Crystal	Space group	Method	Formation enthalpy [eV atom⁻¹]	measured
RbF	#63	r2SCAN meta-GGA	-2.81	RbF (Fm-3m): formation enthalpy = -549 kJ/mol (298 K)
GaZrO4	P21/c	r2SCAN meta-GGA	-2.62	-
Ga₂VO₄	#74	r2SCAN+U	-2.17	-
CaMgMnN₂	#156	r2SCAN meta-GGA	-0.82	-
Mg₂HgCdTe₄	#82	r2SCAN+rVV10	-0.67	-
NiVO₂	#166	HSE06 hybrid DFT	-1.95	-
NaGa₃Si₂N₆	#157	r2SCAN meta-GGA	-0.94	-
LiCa₄Ni₃N₄	#49	DFT (PBEsol)	-0.71	-